Simulation summary

formula	system	functional	remark	barrier height measured from the adsorbed state [eV]	transition state energy with respect to the separated reactants [eV]	reverse barrier from an intermediate [eV]	overall barrier (largest rise from any state to a later one) [eV]
α-cristobalite SiO2(101), θ(F) = 4.9 nm⁻²	etch step (*O)2SiF2 + H(g) → (*O)SiHF2 + *O• (H• breaking the Si-O back bond, from the Si side; once the site has reacted with 1 HF), 1.63 nm² cell	rev-vdW-DF2//r2SCAN+rVV10	r2SCAN+rVV10 missed its lab check on barriers; semilocal DFT tends to lower or remove radicals' barriers	1.89	1.82	0.31	1.89